DFT results

Crystal  Space group  Case  Theory  Remark  Result
monolayer of GeSe isostructural with SnS  -  in a form with no polar shift, on its own relaxed lattice  PBEsol  not checked against measurements  energy relative to the polar form 18.37 meV per 4-atom cell
clean Ru(0001) compared with amorphous TiO2 with an OH density of 4.1 nm⁻²  -  initial uptake of bis(ethylcyclopentadienyl)ruthenium with no inhibitor, precursor partial pressure 10 Pa  transition-state theory on rev-vdW-DF2//r²SCAN+rVV10 (no better than guessing on published processes)  this method missed its lab check on sticking probabilities; first steps on ideal surfaces, not a film's selectivity; one patch of a glass that a learned potential made; this approach missed its lab check on selectivity; uptake on Ru(0001) may be too high  log10 of the uptake rate on Ru(0001) over that on TiO2 (150 °C) 14.1; log10 of the uptake rate on Ru(0001) over that on TiO2 (250 °C) 11.6; log10 of the uptake rate on Ru(0001) over that on TiO2 (350 °C) 10.2
amorphous HfO2 with 6.7 OH per nm²  -  HfCl4 adsorbed on a full inhibitor layer of benzenethiol (bound by PhSH + OH* → C6H5S* + H2O; 4.2 per nm²), less one molecule per cell,, 1.19 nm² cell  r²SCAN+rVV10  one patch of a glass that a learned potential made  shortest distance from the molecule's Cl to the surface's Hf 2.83 Å; shortest distance from the molecule's Hf to an inhibitor's S 2.78 Å; shortest distance from the molecule's Hf to the surface's O 2.17 Å; height of the precursor's Hf above the undisturbed layer's top heavy atom -3.5 Å; net Bader charge of the adsorbed molecule -0.16 e
a-Al2O3 on monolayer MoS2  -  O atom (bonded to 3 Al at 1.74 to 1.87 Å; 6.4 Å into the amorphous Al2O3 from the interface) in a stack  PBEsol ΔSCF on HSE06+D3(BJ) geometries  atoms' shifts narrowly missed their lab check; one small model of the interface  core-level O 1s binding-energy shift (relative to the mean line inside the amorphous Al2O3) 0.17 eV; initial-state part of the O 1s shift (relative to the mean line inside the amorphous Al2O3) -0.03 eV; final-state (screening) part of the O 1s shift (relative to the mean line inside the amorphous Al2O3) 0.20 eV
Ir(111)-(2×2) with 0.25 ML of O in fcc sites  -  surface Ir atom (bonded to 9 Ir, and to S of the adsorbate; 1.1 Å below the adsorbate-free surface's top heavy atom) beside reacted SF4 (split into F2OS (with O from the slab, on Ir) and 2 × F (on Ir)), adsorbate coverage of 0.98 per nm²  r²SCAN+rVV10  other products may be lower  shortest bond length Ir-Ir 2.69 Å; longest bond length Ir-Ir 2.82 Å; bond length Ir-S (to the adsorbate) 2.19 Å
disordered RuO2 layer on Ru(0001), with 3.8 OH per nm² (a model of ruthenium's native oxide)  -  reaction O-H* + HfCl4 → O-HfCl3* + HCl, 1.57 nm² cell, gas at 10 Pa  transition-state theory on r²SCAN+rVV10  this method missed its lab check on sticking probabilities; a structure isn't fully relaxed; one patch of a glass that a learned potential made; with estimated vibrations  log10 of the reverse rate constant in s⁻¹ (250 °C) 12.2; log10 of the reaction probability per collision (250 °C) 0.0
moly disilicide  I4/mmm  cleavage along the (110) plane, C11b-type, cleavage between two mixed Mo–Si planes spaced 2.26 Å apart  r²SCAN  -  rigid separation energy (at a rigid opening of 0.15 Å) 0.167 J/m²; rigid separation energy (at a rigid opening of 0.3 Å) 0.562 J/m²; rigid separation energy (at a rigid opening of 0.45 Å) 1.064 J/m²; rigid separation energy (at a rigid opening of 0.53 Å) 1.349 J/m²; rigid separation energy (at a rigid opening of 0.6 Å) 1.598 J/m²; rigid separation energy (at a rigid opening of 0.8 Å) 2.282 J/m²
BCl3 adsorbed on bare Mo(110)  -  coverage 0.89 per nm², reacted: split into BCl (on Mo) and 2 × Cl (on Mo), 2 B-Cl bonds opened  rev-vdW-DF2  the same calculation in r2SCAN+rVV10 missed its lab check; other products may be lower  reactive adsorption energy from the gas (negative if exothermic) -4.41 eV
Me-amd adsorbed on Al/Ni-terminated NiAl(110)  -  Me-amd: N,N'-dimethylacetamidinate  RPBE//rev-vdW-DF2  the same calculation in rev-vdW-DF2 missed its lab check  formation energy (against CH4(g), NH3(g) and H2(g)) 5.06 eV
Si(100)-(2×1):H with one H on each dimer atom  -  etch step (*Si)2SiCl2 + Cl(g) → (*Si)SiCl3 + *Si• (Cl• breaking the Si-Si back bond; once the site has reacted with 1 HCl), surface unit cell of 1.18 nm²  RPBE//r²SCAN+rVV10  not checked against measurements; the path was followed in a higher electronic state; without the halogen atom's spin-orbit coupling  reaction energy (from the separated reactants to the product) -1.59 eV
delta-Ga  R-3m  r2SCAN structure  r²SCAN + Boltzmann transport with a constant relaxation time  this method missed its lab check on Hall coefficients for a constant mean free path; the mean Hall coefficient's sign depends on the scattering that is assumed  ordinary weak-field Hall coefficient at 295 K (negative if electron-like) (field along a) 0.348 ×10⁻¹⁰ m³/C; ordinary weak-field Hall coefficient at 295 K (negative if electron-like) (field along c) 1.72 ×10⁻¹⁰ m³/C; ordinary weak-field Hall coefficient at 295 K (negative if electron-like) (averaged over directions) 0.806 ×10⁻¹⁰ m³/C
c-Si (Fd-3m) containing 1.5×10²¹ C atoms per cm³ on lattice sites (3.12 at.%)  -  ordered doping, neutral -43m-symmetry centers, lattice parameters constrained to those of the undoped r2SCAN crystal  r²SCAN  not checked against measurements  mean nearest-neighbor distance of C 2.027 Å; displacement of C from the lattice site 0.00 Å; mean nearest-neighbor distance of the replaced atom in the undoped host 2.357 Å
near-interface Si DB (three Si back bonds) with extra O in HfO2/Si(001)  -  d = 0.6 Å into Si, interface 1: upper Si(001)/HfO2  HISS  one site in one model; shallow levels aren't counted; a lower structure may be missing; the passivant also bonds to other atoms  stable charge across the gap of Si -1 e
clean InN (11-20)  -  reaction Zn (adatom) + In (top layer) → Zn (top layer) + In (adatom) (an adatom's exchange into the top layer), surface cell area 1.40 nm²  r²SCAN+rVV10  -  zero-point correction to the activation barrier -0.02 eV; zero-point correction to the reaction energy 0.00 eV
magnesium–thallium neutral-atom pair in isolation  -  minimum-energy electronic state among those found  scalar-relativistic r²SCAN  -  highest occupied orbital energy (1.2 Å apart) -5.17 eV; highest occupied orbital energy (1.3 Å apart) -4.92 eV; highest occupied orbital energy (1.4 Å apart) -4.74 eV; highest occupied orbital energy (1.5 Å apart) -4.60 eV; highest occupied orbital energy (1.6 Å apart) -4.47 eV; highest occupied orbital energy (1.8 Å apart) -4.24 eV
reaction Ru(CH2CHCH2)2(cod)(g) + 3 H2(g) → Ru(s) + 7 C2H4(g)  -  cod: 1,5-cyclooctadiene  RPBE//rev-vdW-DF2  this method missed its lab check, putting depositions too far uphill  electronic reaction energy -0.14 eV; reaction free energy with each gas at 1 bar (200 °C) -3.35 eV; reaction free energy with each gas at 1 bar (300 °C) -4.04 eV; reaction free energy with each gas at 1 bar (400 °C) -4.70 eV